Simulation summary

Ru8La3P8 [P4/mmm] | r2SCAN | number of 5d electrons per lanthanum atom in filled states 2.0 | La 5d-band center vs. E_F (occupied states) -3.26 eV | number of 4f electrons per lanthanum atom in filled states 0.2 | La 4f-band center vs. E_F (occupied states) -1.96 eV | number of 4d electrons per ruthenium atom in filled states 7.4 | Ru 4d-band center vs. E_F (occupied states) -3.15 eV
Cu5AuGe2 [I4/mmm] | r2SCAN | average volume per atom 13.4 Å^3/atom